DFT results

tetragonal TlAgI2 [I4/mcm, tetragonal], (100) face, t_film = 8.2 Å by DFT-HSE06 => calculated smallest direct gap 2.533 eV
In2GaN3 [P-3m1] by vdW-DF => calculated smallest direct gap 0.699 eV
monoclinic Sn3K2Te5 [C2/m, monoclinic], (100) face, t_film = 13.6 Å by DFT-HSE06 => calculated smallest direct gap 0.732 eV
SnGeSSe3 [Cm], sheet, 2 layers by r²SCAN+D3(BJ) => calculated smallest direct gap 0.514 eV
monoclinic BaTeSe2 [C2/c, monoclinic], (001) face, t_film = 7.2 Å by HSE12 => calculated smallest direct gap 1.504 eV
orthorhombic ordered Cd0.4Zn0.6S0.6Se0.4 [Imm2, orthorhombic] by HSEsol+SOC => calculated smallest direct gap 1.937 eV, hole mass (harmonic mean over directions) 0.370 m_e
tetragonal IrRuBaGe2 [I-4m2, tetragonal], (100) face, t_film = 8.5 Å by DFT-HSE06 => calculated smallest direct gap 0.400 eV
SrCaSb [I4/mmm] by HSE12s => calculated smallest direct gap 0.678 eV